DFT results

compound & system & theory & remark & result \\
\hline
Al ad-cluster of 3 atoms on Co(0001) & most stable cluster geometry obtained, surface reaction not included & RPBE & the same calculation in r2SCAN+rVV10 missed its lab check & per-atom dissociation energy of the supported cluster into isolated adatoms 0.32 eV; energy cost of splitting off one atom as an isolated adatom 0.67 eV; excess energy per atom relative to the bulk metal -0.28 eV; E$_{b}$ = (E$_{slab}$ + n E$_{atom}$ − E$_{cluster}$/slab)/n 3.44 eV \\
6-atom iridium nucleus on the clean MgO(100) surface & most stable cluster geometry obtained, surface reaction not included & HSE06+D3(BJ)//r2SCAN+rVV10 & the same calculation in r2SCAN+rVV10 missed its lab check & per-atom dissociation energy of the supported cluster into isolated adatoms 2.36 eV; E$_{b}$ = (E$_{slab}$ + n E$_{atom}$ − E$_{cluster}$/slab)/n 4.42 eV; energy required to break up into separate 4- and 2-atom clusters on the surface 4.51 eV \\
a 5-atom Pt cluster on bare ZrN(100) & lowest form found, unreacted with the surface & DFT-PBEsol & the same calculation in r2SCAN+rVV10 missed its lab check; a larger cell may hold a lower, longer shape & per-atom dissociation energy of the supported cluster into isolated adatoms 0.61 eV; energy cost of splitting off one atom as an isolated adatom 0.78 eV; excess energy per atom relative to the bulk metal 0.61 eV; energy required to break up into separate 3- and 2-atom clusters on the surface 1.28 eV \\
a 3-atom Mo cluster on monolayer h-BN & lowest form found, unreacted with the surface & r2SCAN+rVV10 & this method missed its lab check & per-atom dissociation energy of the supported cluster into isolated adatoms 1.68 eV; energy cost of splitting off one atom as an isolated adatom 2.44 eV; excess energy per atom relative to the bulk metal 4.06 eV; E$_{b}$ = (E$_{slab}$ + n E$_{atom}$ − E$_{cluster}$/slab)/n 1.92 eV \\
Al_2 cluster on bare TaN(100) with a distorted cubic structure of the substrate & most stable cluster geometry obtained, surface reaction not included & DFT-PBEsol & the same calculation in r2SCAN+rVV10 missed its lab check; a soft, vacancy-free slab, unlike the real crystal & per-atom dissociation energy of the supported cluster into isolated adatoms 0.23 eV; energy cost of splitting off one atom as an isolated adatom 0.46 eV; excess energy per atom relative to the bulk metal 0.22 eV; E$_{b}$ = (E$_{slab}$ + n E$_{atom}$ − E$_{cluster}$/slab)/n 3.59 eV \\
4-atom platinum nucleus on the clean AlN(10-10) surface & most stable cluster geometry obtained, surface reaction not included & r2SCAN+rVV10 & this method missed its lab check; a larger cell may hold a lower, longer shape & per-atom dissociation energy of the supported cluster into isolated adatoms 0.69 eV; energy cost of splitting off one atom as an isolated adatom 1.09 eV; excess energy per atom relative to the bulk metal 1.19 eV; E$_{b}$ = (E$_{slab}$ + n E$_{atom}$ − E$_{cluster}$/slab)/n 4.92 eV; energy required to break up into separate 2- and 2-atom clusters on the surface 1.51 eV \\
supported cluster of 6 nickel atoms on bare β-Mo$_{2}$N(001) & most stable cluster geometry obtained, surface reaction not included & r2SCAN+rVV10 & this method missed its lab check; the slab's magnetism may be an artefact & per-atom dissociation energy of the supported cluster into isolated adatoms 0.17 eV; energy cost of splitting off one atom as an isolated adatom 0.17 eV; excess energy per atom relative to the bulk metal 0.62 eV; E$_{b}$ = (E$_{slab}$ + n E$_{atom}$ − E$_{cluster}$/slab)/n 4.23 eV; energy required to break up into separate 4- and 2-atom clusters on the surface 0.40 eV \\
Ti ad-cluster of 3 atoms on Ta(110) & most stable cluster geometry obtained, surface reaction not included & r2SCAN+rVV10 & this method missed its lab check & per-atom dissociation energy of the supported cluster into isolated adatoms 0.22 eV; energy cost of splitting off one atom as an isolated adatom 0.44 eV; excess energy per atom relative to the bulk metal 0.05 eV; E$_{b}$ = (E$_{slab}$ + n E$_{atom}$ − E$_{cluster}$/slab)/n 4.83 eV \\
Cu3 adsorbed on NH$_{2}$-terminated α-cristobalite SiO$_{2}$(101) with 4.9 groups per nm² & most stable cluster geometry obtained, surface reaction not included & r2SCAN+rVV10 & this method missed its lab check; may include a change of the surface itself; the surface is metastable, as it has a lower form & per-atom dissociation energy of the supported cluster into isolated adatoms 1.08 eV; energy cost of splitting off one atom as an isolated adatom 1.25 eV; excess energy per atom relative to the bulk metal 1.99 eV; E$_{b}$ = (E$_{slab}$ + n E$_{atom}$ − E$_{cluster}$/slab)/n 2.15 eV \\
a 6-atom Ru cluster on monolayer 1T-HfS2 & lowest form found, unreacted with the surface & rev-vdW-DF2 & the same calculation in r2SCAN+rVV10 missed its lab check; a larger cell may hold a lower, longer shape; rests on an intact structure that is metastable against reacting with the surface; the flat form isn't level & per-atom dissociation energy of the supported cluster into isolated adatoms 0.21 eV; energy cost of splitting off one atom as an isolated adatom -0.45 eV; excess energy per atom relative to the bulk metal 2.04 eV; E$_{b}$ = (E$_{slab}$ + n E$_{atom}$ − E$_{cluster}$/slab)/n 5.12 eV; energy required to break up into separate 3- and 3-atom clusters on the surface -1.01 eV \\
4-atom titanium nucleus on the clean TaC(100) surface & most stable cluster geometry obtained, surface reaction not included & DFT-PBEsol & the same calculation in r2SCAN+rVV10 missed its lab check; its magnetic state differs between methods & per-atom dissociation energy of the supported cluster into isolated adatoms 1.03 eV; energy cost of splitting off one atom as an isolated adatom 1.99 eV; excess energy per atom relative to the bulk metal 0.47 eV; E$_{b}$ = (E$_{slab}$ + n E$_{atom}$ − E$_{cluster}$/slab)/n 5.35 eV; energy required to break up into separate 2- and 2-atom clusters on the surface 1.87 eV \\
Pt3 cluster adsorbed on the clean (-111) surface of monoclinic HfO$_{2}$ & most stable cluster geometry obtained, surface reaction not included & rev-vdW-DF2 & the same calculation in r2SCAN+rVV10 missed its lab check; rests on an intact structure that is metastable against reacting with the surface & per-atom dissociation energy of the supported cluster into isolated adatoms 1.07 eV; energy cost of splitting off one atom as an isolated adatom 2.08 eV \\